{"formula": "HfZrO4", "sg": "Pc", "case": "vacancy of Zr, net spin 1 μB at charge -1 and 0 μB at charge -2", "xc": "HSE06", "remark": "the carrier changes its orbital on the way; the host also self-traps holes; from an extrapolated curve; such barriers missed their lab check, and real ones can be far lower", "classical hole trapping barrier from configuration-coordinate potential energy curves, defect charge -2 before capture [eV]": 0.02}